r2SCAN run on AlZn3Sc4(11-20) slab [R-3m], 4.7 Å film finished: DOS within ~0.2 eV of E_F = 1.236 states/eV per atom
r2SCAN run on RhYMg(010) slab [Pnma], 8.1 Å film (remark: doubtful) finished: DOS within ~0.2 eV of E_F = 0.502 states/eV per atom
r2SCAN run on plutonium (Pu) [Fddd], (010) facet, 4.1 Å film finished: DOS within ~0.2 eV of E_F = 3.233 states/eV per atom
rVV10 run on WTaS2Se2 [Cm], 2D form, 2 layers finished: DOS within ~0.2 eV of E_F = 0.524 states/eV per atom
PBEsol run on CoRu5Sc6(001) slab [Immm], 13.4 Å film finished: DOS within ~0.2 eV of E_F = 0.744 states/eV per atom
HSE06 run on Pd2ScMg2(11-20) slab [P-3m1], 9.0 Å film finished: DOS within ~0.2 eV of E_F = 0.456 states/eV per atom
LDA run on AgCr2S4(001) slab [C2/m], 5.3 Å film finished: DOS within ~0.2 eV of E_F = 0.749 states/eV per atom
r2SCAN run on AlZn3Ag3(0001) slab [P63/m], 6.7 Å film (remark: doubtful) finished: DOS within ~0.2 eV of E_F = 0.331 states/eV per atom
r2SCAN run on Y4SeS2 [R-3m], (10-11) surface, 13.3 Å film finished: DOS within ~0.2 eV of E_F = 0.632 states/eV per atom
r2SCAN+SOC run on Ga5ZnAg6(010) slab [C2/m], 13.1 Å film finished: DOS within ~0.2 eV of E_F = 0.319 states/eV per atom
MGGAC run on Ni4CaSi2(101) slab [I4/mcm], 7.6 Å film finished: DOS within ~0.2 eV of E_F = 0.556 states/eV per atom
HSE06 run on Ru3V(111) slab [Pm-3m], 6.5 Å film finished: DOS within ~0.2 eV of E_F = 0.870 states/eV per atom
WC run on NiCaPN [P4/nmm] finished: DOS within ~0.2 eV of E_F = 0.397 states/eV per atom
r2SCAN run on GaIrV(10-10) slab [P-62m], 18.6 Å film (remark: doubtful: the cells may be in different spin or electronic states, so their differences needn't come from the stated change) finished: DOS within ~0.2 eV of E_F = 0.669 states/eV per atom
optB88-vdW run on Ga2RhSc3(110) slab [P4/mmm], 4.6 Å film finished: DOS within ~0.2 eV of E_F = 1.152 states/eV per atom
BEEF-vdW run on VSnSSe3 [Pm], sheet, 1 layer finished: DOS within ~0.2 eV of E_F = 0.554 states/eV per atom, spin polarization ratio near the Fermi energy = 61.96 %, maximum atom-resolved spin moment = 1.064 μ_B